Simulation summary

formula  symmetry  system  functional  IP [eV]
Ga₂InAs₂Sb  Imm2  (100) face, 4.2 Å film  GGA-PBEsol  5.05
GaAl2PSb2  Imm2  (100) surface, 4.2 Å film  r²SCAN  5.54
CrCsSe₂  R3̄m  (112̄0) face, 9.6 Å film  r2SCAN+rVV10  3.35
HgCdOSe  Pca2₁  (100) face, 13.4 Å film  r2SCAN+rVV10  5.62